With DFT-PBEsol, we obtain for the band of the Si-O stretch of OH bonded to Si (mixed with the motion of the slab's own bonds; one mode per cell) at the reacting site after the step O-H* + GaMe3 → O-GaMe2* + CH4 on Q³ α-cristobalite SiO₂(101) surface (4.9 SiOH nm⁻²) (1.6 nm² per periodic cell) (remark: not checked against measurements; the product may have lower forms; rough, from few k-points) a sum of the two in-plane components of the infrared intensity per cell of 240 km/mol. With r2SCAN+rVV10, we obtain for the band of the bend of SiH bonded to two Cl and Ge (the higher in wavenumber of 2 such; one mode per cell) at the reacting site after the step SiH2Cl2(g) → SiHCl2* + H* (at two bonded surface atoms (bare Ge and bare Ge)) on Si(110) covered with hydrogen except at the reacting site (1.3 nm² per periodic cell) (remark: not checked against measurements; this method's intensities are noisy on Si and Ge, and weak ones by twofold or more; the product may have lower forms) a surface-normal component of the infrared intensity per cell of 0.0 km/mol.